Computed values

UCoAs2 (P4/nmm), (100) surface, 3.9 Å film by r2SCAN meta-GGA → net moment 0.33 μB/atom
(0 0 1)-oriented LaPb surface (I4₁/amd), thickness t = 16.6 Å by DFT (PBEsol) → density of states within about 0.2 eV of the Fermi level 0.785 states/eV per atom